N_O in a stack of (010)-oriented m-HfO2 between (001)-oriented TiN electrodes with an O excess of 3.7 nm⁻², in monoclinic HfO2, 7.3 Å from the outermost electrode layer at interface 1, site with 3 Hf nearest neighbours, areal density 9.4×10¹³ cm⁻²
functional: r2SCAN meta-GGA
remark: one site in one model; not checked against measurements
formation energy at the electrode's Fermi level (against N2 molecules and O2 molecules): 4.05 eV